DFT results

| formula | space group | system | method | remark | result |
|---|---|---|---|---|---|
| CaBi2ZrO6 | R3 | neutral zirconium-on-bismuth antisite (Zr_Bi) (site 2 of 2), 30-atom simulation cell | HSE06 | doubtful: differences from other cells or methods may come from unequal k-meshes, smearings or other settings | largest atomic spin magnetic moment 0.209 μ_B |
| NiGaO3 | - | (001)-oriented slab, thickness ≈ 9 Å, indexed as {0001} in the underlying hexagonal cell, In substituted for the outermost Ga | PBEsol | - | largest atomic spin magnetic moment 1.288 μ_B |
| Rb2MnI6 | Fm-3m | - | PBEsol+U+SOC | - | largest atomic spin magnetic moment 4.169 μ_B; magnitude of the largest atomic orbital magnetic moment 0.050 μ_B |
| (11-20) CsYMnBr6 surface | P312 | 10.5 Å slab | HISS | - | largest atomic spin magnetic moment 4.696 μ_B |
| CrSCl | Pmmn | - | r2SCAN+rVV10 | - | largest atomic spin magnetic moment 2.885 μ_B |
| GdSF | P4/nmm | neutral interstitial lithium (Li_i), 24-atom simulation cell | DD-r2SCANH | doubtful | largest atomic spin magnetic moment 6.805 μ_B |
| CsKMgPb | P2_1/m | lithium incorporated on the magnesium sublattice (Li_Mg), substituted fraction x = 1/8 | HSE06 | doubtful: the result may have an error that comes from the set-up or the analysis | largest atomic spin magnetic moment 0.158 μ_B |
| LiEuO2 | Pnma | - | r2SCAN | - | largest atomic spin magnetic moment 6.027 μ_B |
| Mo2CoRh5 | Amm2 | - | r2SCAN | doubtful | largest atomic spin magnetic moment 1.636 μ_B |
| K6CuSi2O8 | P-1 | - | r2SCAN+D3(BJ)-ATM | - | largest atomic spin magnetic moment 0.609 μ_B |
| (100) BaSr2RhO5 surface | Immm | 5.7 Å slab | HSE06 | - | largest atomic spin magnetic moment 1.445 μ_B |
| (11-20) Cu2FeAlO4 surface | P-3m1 | 7.0 Å slab | r2SCAN+rVV10 | - | largest atomic spin magnetic moment 3.999 μ_B |
| CaNi4O8 | R-3m | phosphorus incorporated on the oxygen sublattice (P_O) (site 2 of 2), 12.5% P doping | PBEsol | doubtful: the cells may differ in a second way, such as a distortion that only some of them made, so their differences needn't come from the stated change | largest atomic spin magnetic moment 0.437 μ_B |
| KNiAu3C6N6 | P312 | - | optPBE-vdW | - | largest atomic spin magnetic moment 1.602 μ_B |
| (10-10) MnHfF6 surface | R-3 | 8.3 Å slab | r2SCAN | - | largest atomic spin magnetic moment 4.426 μ_B |
| MnCoO4 | C2/m | 2D slab, 2 monolayers | r2SCAN+D3(BJ) | - | largest atomic spin magnetic moment 2.677 μ_B |
| elpasolite Rb2NaCrF6 | - | - | r2SCAN+rVV10 | - | largest atomic spin magnetic moment 2.543 μ_B |
| (010) Mn2ZrWO8 surface | Cmmm | 10.5 Å slab | r2SCAN | not the ground state | largest atomic spin magnetic moment 3.484 μ_B |
| EuH2 | Pnma | (001) surface, 6.9 Å film | BEEF-vdW | - | largest atomic spin magnetic moment 6.653 μ_B |
| NiBi2O6 | P4_2/mnm | - | PBEsol+SOC | doubtful | largest atomic spin magnetic moment 0.802 μ_B |
| Ti2VO6 | P4_2/mnm | - | PBEsol | - | largest atomic spin magnetic moment 0.713 μ_B |
| InFeF3 | Pm-3m | - | HSE06 | - | largest atomic spin magnetic moment 3.637 μ_B |
| Ba2Cu2Cr2TeS5 | Pm | - | HSE06 | - | largest atomic spin magnetic moment 3.122 μ_B |
| MnIn2S2Se2 | C2 | - | PBEsol | - | largest atomic spin magnetic moment 4.102 μ_B |
| RhPt2ZnO6 | Cmmm | - | PBEsol | doubtful: the k-mesh, or the interpolation on it, may be too coarse | largest atomic spin magnetic moment 0.275 μ_B |
| Bi6Sb6O6AsS11 | Cmm2 | - | PBEsol+D3 | doubtful | largest atomic spin magnetic moment 0.000 μ_B |
| Ba8Sr4O11N | C2 | - | r2SCAN | - | largest atomic spin magnetic moment 0.567 μ_B |
| Ti5Pt4NiGe5 | Cm | neutral Ti vacancy (site 1 of 5), 45-atom cell | r2SCAN | - | largest atomic spin magnetic moment 0.321 μ_B |
| VPt3Se5Te3 | P3m1 | - | HSE06+D3(BJ) | - | largest atomic spin magnetic moment 2.114 μ_B |
| CoPd7 | Fm-3m | neutral palladium-site vacancy (V_Pd) (next to 12 Pd), 32-atom simulation cell | r2SCAN | - | largest atomic spin magnetic moment 2.419 μ_B |
| TiMnO4 | Cccm | - | r2SCAN+rVV10 | - | largest atomic spin magnetic moment 2.604 μ_B |
| GdLuO3 | Pnma | (001) surface, 5.6 Å film | HISS | - | largest atomic spin magnetic moment 6.943 μ_B |